{"compound": "Y6RhZn5", "space_group": "C2/m", "system": "point defect Au_{Zn} (next to 8 Y and 6 Zn), 1 of 15 replaced", "method": "r2SCAN+D3(BJ)", "energy of substitution [eV]": -1.02}
{"compound": "RuCoAl2", "space_group": "Cmmm", "method": "DFT-r2SCAN", "density of electronic states g(E) within roughly 0.4 eV on either side of the Fermi level [states/eV per atom]": 0.520, "G_VRH [GPa]": 127.0, "Young's modulus (Voigt–Reuss–Hill average) [GPa]": 315.9, "ν (Hill average)": 0.244, "longitudinal acoustic velocity (polycrystalline average) [km/s]": 7.216, "transverse wave speed c_T in a polycrystalline solid [km/s]": 4.202}